Calculated properties

Interstitial Al in ZrSiO4 (I41/amd) was studied in G₀W₀@r²SCAN + r²SCAN relaxation energies (remark: a lower state may be missing; an unsure finite-size correction; the host's gap may be too narrow; the carriers probably lie mostly on the host's atoms; not converged with the cell's size; not checked against measurements), where its transition level above valence band (+3/+1) equals 5.15 eV.

Phosphorus in an interstitial position (P(i)) in ordered Mg0.125Zn0.875Se (No. 216) (an ordered alloy) was studied in r²SCAN with HSE06 band edges (remark: a lower state may be missing; the guest may have taken a host atom's site; a charge may not be stable; an unsure finite-size correction; the host's gap may be too narrow), where its transition level above valence band (+3/+1) equals 0.24 eV and its transition level below conduction band (+3/+1) equals 2.25 eV.

Ga on Sb's site in zinc-blende GaSb (F-43m) (net spin 0 μB at charge 0 and 1 μB at charge -1) was studied in HSE06 (remark: the spin is unsure; depends on the cell's size), where its transition level above valence band (0/-1) equals 0.09 eV and its transition level below conduction band (0/-1) equals 0.67 eV.

A complex of silicon-site vanadium and silicon-site scandium in 4H-SiC (No. 186) (in its lowest form at each charge) was studied in HSE06 (remark: its two charges lie on unlike sites or axes; not checked against measurements), where its transition level above valence band (0/-1) equals 1.65 eV, its pressure coefficient of the transition level's height above the valence band (0/-1) equals 14 meV/GPa and its pressure coefficient of the transition level's depth below the conduction band (0/-1) equals -12 meV/GPa.

Within HSE06, a complex of silicon-site hafnium and silicon-site carbon (HfSi–CSi) in β-Si3N4 (net spin 0 μB at charge 0 and 1 μB at charge -1) is found to have a transition level above valence band (0/-1) of 3.50 eV and a transition level below conduction band (0/-1) of 2.27 eV.

Boron-site niobium (NbB) in Al7BN8 (No. 8) (an ordered alloy) was studied in r²SCAN with HSE06 band edges (remark: less sure for a partly filled d or f shell; the carriers may be the host's own; a charge may not be stable; the host's gap may be too narrow), where its transition level above valence band (0/-1) equals 4.68 eV and its transition level below conduction band (0/-1) equals 0.40 eV.

Within HSE06, potassium in an interstitial position (K(i)) in ferroelectric LiNbO3 (No. 161) (remark: a lower state may be missing; the host's gap is unsure; the guest may have taken a host atom's site; this method missed its lab check) is found to have a transition level above valence band (+1/0) of 4.37 eV and a transition level below conduction band (+1/0) of 0.76 eV.

Tin-site scandium (ScSn) in tetragonal rutile SnO2 (in its lowest form at each charge) was studied in DD-r²SCAN (remark: not checked against measurements), where its transition level above valence band (0/-1) equals 1.21 eV, its pressure coefficient of the transition level's height above the valence band (0/-1) equals -5 meV/GPa and its pressure coefficient of the transition level's depth below the conduction band (0/-1) equals 59 meV/GPa.

Platinum in an interstitial position (Pt(i)) in Pb2ZrTiO6 (No. 160) was studied in r²SCAN with HSE06 band edges (remark: a lower state may be missing; spin-orbit coupling matters here, and is left out; less sure for a partly filled d or f shell; a charge may not be stable; the host's gap is unsure), where its transition level above valence band (+4/+3) equals 1.12 eV, its transition level below conduction band (+4/+3) equals 2.76 eV, its transition level above valence band (+3/+2) equals 1.14 eV and its transition level below conduction band (+3/+2) equals 2.74 eV.

Within HSE06, an adatom of Al on free-standing monolayer 1T-SnS2 (remark: a shallow level, mostly set by the cell's size; depends on the cell's size; the adatom has sunk in, nearly as a split interstitial; the same atoms are lower as another defect; such values missed their lab check) is found to have a transition level above valence band (+1/0) of 2.06 eV, a transition level below conduction band (+1/0) of 0.46 eV and a transition level relative to the vacuum level (+1/0) of -5.38 eV.

Within r²SCAN, a complex of zirconium-site yttrium and oxygen-site carbon (YZr–CO) in monoclinic ZrO2 (in its lowest form at each charge) (remark: not checked against measurements) is found to have a transition level above valence band (+3/+2) of 2.09 eV, a pressure coefficient of the transition level's height above the valence band (+3/+2) of -82 meV/GPa and a pressure coefficient of the transition level's depth below the conduction band (+3/+2) of 83 meV/GPa.

Se on F's site in CaF2 (Fm-3m) was studied in G₀W₀@r²SCAN + r²SCAN relaxation energies (remark: a charge may not be stable; the host's gap may be too narrow; not converged with the cell's size; not checked against measurements), where its transition level above valence band (+2/+1) equals 4.18 eV.